With HSE06-D3(BJ) on r²SCAN+rVV10 geometries, we obtain for a 4-layer stack of InSe in AbbA BccB CbbC BccB stacking (sites labeled bottom to top, uppercase for anions and lowercase for cations) (remark: not checked against measurements) an electrostatic potential step (vacuum above minus below) of 0.1 mV and an out-of-plane 2D polarization (positive upward) of 0.001 pC/m.
With HSE06-D3(BJ) on r²SCAN+rVV10 geometries, we obtain for an antiparallel bilayer of SnS2 on ZrS2 in AbC CbA stacking (stacking notation starts at the bottom, capitals mark anions, common in-plane lattice imposed on the layers) (remark: not checked against measurements) an electrostatic potential step (vacuum above minus below) of 63.5 mV.
Calculations on an antiparallel bilayer of WS2 on MoS2 in AbA AcA stacking (sites lettered from the bottom, anions in capitals, strained to a common lattice) with rev-vdW-DF2 (remark: not checked against measurements) yield an electrostatic potential step (vacuum above minus below) of 16.4 mV.
With rev-vdW-DF2, we obtain for a bilayer of α-In2Se3-type Ga2Se3 (fourfold side down) in AbBcA BaAcB stacking (sites labeled bottom to top, uppercase for anions and lowercase for cations) (remark: not checked against measurements; rough, as the gap is nearly or fully closed) an electrostatic potential step (vacuum above minus below) of -1955.0 mV, an interlayer shear mode of rigid layers of 12.5 cm-1 and an interlayer breathing mode of rigid layers of 22.8 cm-1.
With optB86b-vdW, we obtain for an antiparallel bilayer of SnS2 on GaSe in AbbA BaC stacking (sites lettered from the bottom, anions in capitals, strained to a common lattice) (remark: not checked against measurements) an electrostatic potential step (vacuum above minus below) of -131.1 mV, an interlayer shear mode of rigid layers of 16.0 cm-1 and an interlayer breathing mode of rigid layers of 29.8 cm-1.
Calculations on a bilayer of WSSe (Se-W-S from the bottom) on MoSe2 in AbA AbA stacking (stacking notation starts at the bottom, capitals mark anions, common in-plane lattice imposed on the layers) with rev-vdW-DF2 (remark: not checked against measurements) yield an electrostatic potential step (vacuum above minus below) of -688.9 mV.
With rev-vdW-DF2, we obtain for an antiparallel bilayer of PtSe2 on SnS2 in AbC AcB stacking (sites lettered from the bottom, anions in capitals, strained to a common lattice) (remark: not checked against measurements) an electrostatic potential step (vacuum above minus below) of 125.9 mV, an interlayer shear mode of rigid layers of 17.8 cm-1 and an interlayer breathing mode of rigid layers of 29.9 cm-1.
Calculations on the AbbA BcA stacking configuration of the parallel HfSe2-on-GaSe bilayer (stacking notation starts at the bottom, capitals mark anions, common in-plane lattice imposed on the layers) with rev-vdW-DF2 (remark: not checked against measurements) yield an electrostatic potential step (vacuum above minus below) of -58.1 mV, an interlayer shear mode of rigid layers of 13.7 cm-1 and an interlayer breathing mode of rigid layers of 27.1 cm-1.
Calculations on an anti-aligned PtSe2 bilayer in the AbC AcB registry (layers pressed together at 1 GPa, registry given from bottom to top, anions as capital letters) with HSE06-D3(BJ) on r²SCAN+rVV10 geometries (remark: not checked against measurements) yield an electrostatic potential step (vacuum above minus below) of 105.3 mV.
Calculations on an antiparallel bilayer of SnS2 on HfS2 midway between AbC AcB and AbC BaC stacking (stacking notation starts at the bottom, capitals mark anions, common in-plane lattice imposed on the layers) with optB86b-vdW (remark: not checked against measurements) yield an electrostatic potential step (vacuum above minus below) of -3.6 mV.
Calculations on a bilayer of H-WSTe (S-W-Te from the bottom) on WSe2 midway between AbA BaB and AbA CbC stacking (stacking notation starts at the bottom, capitals mark anions, common in-plane lattice imposed on the layers) with rev-vdW-DF2 (remark: not checked against measurements) yield an electrostatic potential step (vacuum above minus below) of 1335.6 mV.
With HSE06-D3(BJ) on r²SCAN+rVV10 geometries, we obtain for an AbC BaC-stacked antiparallel heterobilayer of PtS2 on HfS2 (stacking notation starts at the bottom, capitals mark anions, common in-plane lattice imposed on the layers) (remark: not checked against measurements) an electrostatic potential step (vacuum above minus below) of -142.0 mV.
Calculations on a 3-layer stack of BN in Ab Ca Ab stacking (sites labeled bottom to top, uppercase for anions and lowercase for cations) with HSE06-D3(BJ) on r²SCAN+rVV10 geometries (remark: not checked against measurements) yield an electrostatic potential step (vacuum above minus below) of 0.0 mV and an out-of-plane 2D polarization (positive upward) of 0.000 pC/m.
Calculations on a bilayer of WSSe (Se-W-S from the bottom) on MoSSe (Se-Mo-S from the bottom) in AbA BcB stacking (stacking notation starts at the bottom, capitals mark anions, common in-plane lattice imposed on the layers) with optB86b-vdW (remark: not checked against measurements) yield an electrostatic potential step (vacuum above minus below) of -1396.7 mV, an interlayer shear mode of rigid layers of 16.3 cm-1 and an interlayer breathing mode of rigid layers of 29.7 cm-1.
Calculations on a two-quintuple-layer α-In2Se3 slab with stacking sequence AbBcA-BaCcB and both tetrahedral sides turned away from the van der Waals gap (layers pressed together at 2 GPa, registry given from bottom to top, anions as capital letters) with optB86b-vdW (remark: not checked against measurements; a layer's own planes slip at some shifts, so it may keep its form only by symmetry) yield an electrostatic potential step (vacuum above minus below) of 48.7 mV, an interlayer shear mode of rigid layers of 18.0 cm-1, an interlayer breathing mode of rigid layers of 31.4 cm-1 and a mean electrostatic potential at the upper layer's atoms minus the lower's of 49.0 mV.
With HSE06-D3(BJ) on r²SCAN+rVV10 geometries, we obtain for a WSSe/WSe2 heterobilayer with AbA BaB stacking (WSSe on top, S-W-Se from bottom to top) (stacking notation starts at the bottom, capitals mark anions, common in-plane lattice imposed on the layers) (remark: not checked against measurements) an electrostatic potential step (vacuum above minus below) of 696.6 mV.
Calculations on an AbbA AcB-stacked antiparallel heterobilayer of ZrSe2 on GaSe (stacking notation starts at the bottom, capitals mark anions, common in-plane lattice imposed on the layers) with rev-vdW-DF2 (remark: not checked against measurements) yield an electrostatic potential step (vacuum above minus below) of -172.6 mV.
Calculations on AbA BcB-stacked Janus bilayer MoSSe (S-Mo-Se/Se-Mo-S) (sites labeled bottom to top, uppercase for anions and lowercase for cations) with HSE06-D3(BJ) on r²SCAN+rVV10 geometries (remark: not checked against measurements) yield an electrostatic potential step (vacuum above minus below) of -34.7 mV.
With rev-vdW-DF2 in Quantum ESPRESSO on VASP's geometries, we obtain for the HfS2 (top)/H-MoTe2 (bottom) bilayer with antiparallel alignment and AbA BaC stacking (stacking notation starts at the bottom, capitals mark anions, common in-plane lattice imposed on the layers) (remark: not checked against measurements; rough, as the gap is nearly or fully closed) an electrostatic potential step (vacuum above minus below) of -261.8 mV.
With optB86b-vdW, we obtain for an antiparallel bilayer of boron phosphide on WS2 in AbA Cb stacking (stacking notation starts at the bottom, capitals mark anions, common in-plane lattice imposed on the layers) (remark: not checked against measurements) an electrostatic potential step (vacuum above minus below) of 227.3 mV, an interlayer shear mode of rigid layers of 29.3 cm-1 and an interlayer breathing mode of rigid layers of 56.9 cm-1.
Calculations on a 5-layer stack of WS2 in AbA CaC AcA CbC BcB stacking (sites lettered from the bottom, anions in capitals) with HSE06-D3(BJ) on r²SCAN+rVV10 geometries (remark: not checked against measurements) yield an electrostatic potential step (vacuum above minus below) of -1.2 mV and an out-of-plane 2D polarization (positive upward) of -0.011 pC/m.
With optB86b-vdW, we obtain for the H-MoSTe/WSe2 heterobilayer with AbA CaC stacking (top layer Te-Mo-S from the bottom up) (stacking notation starts at the bottom, capitals mark anions, common in-plane lattice imposed on the layers) (remark: not checked against measurements) an electrostatic potential step (vacuum above minus below) of -1340.3 mV, an interlayer shear mode of rigid layers of 16.0 cm-1 and an interlayer breathing mode of rigid layers of 26.4 cm-1.
With HSE06-D3(BJ) on r²SCAN+rVV10 geometries, we obtain for a parallel bilayer of PtSe2 on GaSe in AbbA AbC stacking (stacking notation starts at the bottom, capitals mark anions, common in-plane lattice imposed on the layers) (remark: not checked against measurements) an electrostatic potential step (vacuum above minus below) of -50.9 mV.
Calculations on 2L MoS2 (3R, AbA/BcB) (biaxially strained by -1%, stacking written from the bottom layer up, anion sites capitalized) with rev-vdW-DF2 (remark: not checked against measurements) yield an electrostatic potential step (vacuum above minus below) of -59.3 mV, an interlayer shear mode of rigid layers of 22.3 cm-1, an interlayer breathing mode of rigid layers of 36.7 cm-1, a splitting of the top two valence bands at K of 64 meV and a mean electrostatic potential at the upper layer's atoms minus the lower's of -57.0 mV.